Computed values

Ga2Ge2Te (I41/amd), (101) surface
functional: r²SCAN
work function: 4.5 eV